First-principles data

Formula; Space group; Method; Result
La2Zn3InAl4; P-4m2; DFT (r2SCAN); formation energy -0.47 eV per atom
MgRhIn4; I4/mcm; DFT (r2SCAN); theoretical band gap 0.00 eV
U3Fe2Ge7; Cmmm; DFT (r2SCAN); "mean Bader basin volume (U) 21.2 Å³; mean Bader basin volume (Fe) 13.1 Å³; mean Bader basin volume (Ge) 18.9 Å³"
Sr4CaH10; R-3m; DFT (r2SCAN); "field gradient Vzz (Ca) -0.73 ×10²¹ V/m²; field gradient's asymmetry (Ca) 0.00; quadrupole coupling size (Ca) 0.724 MHz; highest NQR line (Ca) 0.155 MHz"
SrPd3Be2; P6/mmm; DFT (r2SCAN); "width of hyperbolic range 0.00 eV; mean interband ε2 from 800 to 2500 nm 19"
Ca5Au6; Immm; DFT (r2SCAN); states at Fermi level with spin-orbit coupling 0.61 per eV per atom
KGaSe2; C2/c; r2SCAN+rVV10; "hole mass (along a) 1.1 m_e; hole mass (along b) 1.1 m_e"
Y2AgZn5; Cmcm; DFT (r2SCAN); volume 19.0 Å³ per atom
cubic SnO2; Pa-3; r2SCAN shifted to the HSE06 gap; "direct absorption at 589 nm 0.00 per μm; efficiency of an ideal solar cell 0.5 μm thick by direct absorption 8.4 %"
PdCu3Zn4; I4/mmm; DFT (r2SCAN); "mean Bader basin volume (Pd) 16.8 Å³; mean Bader basin volume (Cu) 12.7 Å³; mean Bader basin volume (Zn) 12.1 Å³"
K2Er4Cu4S9; C2/m; DFT (r2SCAN); volume 20.8 Å³ per atom
Y5InGa2; I4/mcm; DFT (r2SCAN); "electrons per atom (filled shells, Ga 4s) 1.1; band centre from the Fermi level (filled shells, Ga 4s) -6.31 eV; electrons per atom (filled shells, Ga 4p) 2.6; band centre from the Fermi level (filled shells, Ga 4p) -1.69 eV"
Mg14ZnCrO16; Pmmm; r2SCAN+U; volume 9.4 Å³ per atom
BaNiPuS4; P-1; r2SCAN shifted to the HSE06 gap; "refractive index at 589 nm (at 28° from a) 1.55; refractive index at 589 nm (at 32° from b) 2.15; refractive index at 589 nm (perpendicular to the ab plane) 2.71"
Mg3AgGa12; P4/mmm; DFT (r2SCAN); "states at the Fermi level per eV per atom of its element (Ag 4d) 0.066; states at the Fermi level per eV per atom of its element (Ga 4s) 0.11; states at the Fermi level per eV per atom of its element (Ga 4p) 0.26"
RbAg2Cl3; Immm; r2SCAN+rVV10; "electron mass (along c) 0.35 m_e; electron mass (along b) 0.36 m_e; electron mass (along a) 0.43 m_e"